Calculated properties

BEEF-vdW on rev-vdW-DF2 geometries predicts that an ordered monolayer of the alkyne C10H18 (R-C≡CH → RCC* + ½ H2, R = octyl) on bare Ir(111) (4.49 molecules per nm², 2 per cell) (remark: not checked against measurements; a thicker slab probably binds a little more strongly) has an energy change per molecule on reaction of the gas with the uncoated surface (negative if energy is released) of -1.66 eV.